First-principles data

## TiN(111) covered by 2/3 ML O + 1/3 ML OH, both on the N sites that continue the bulk lattice, F atom (bonded to Mo; F-Mo 1.85 Å; one of 2 alike) of intact adsorbed MoF6, at a coverage of 1.08/nm²
r2SCAN ΔSCF on r2SCAN+rVV10 geometries results
remark: not checked against measurements; an idealized termination; may be in another magnetic state; a bond of the surface opens
F 1s CLS in the initial-state approximation, relative to F bonded to Mo in gas-phase MoF<sub>6</sub>, after addition of the adsorbate-free slab's work function: -3.08 eV